Bi2SbTe5 (R3m) by r2SCAN+rVV10 → formation energy per atom -0.19 eV atom⁻¹
thulium sesquisulfide (P6₃/mcm) by r2SCAN meta-GGA → formation energy per atom -2.29 eV atom⁻¹
Sn(OH)Br (R3m) by r2SCAN+rVV10 → formation energy per atom -0.94 eV atom⁻¹
LaHfSbO₆ (P2₁/c) by r2SCAN+rVV10 → formation energy per atom -3.06 eV atom⁻¹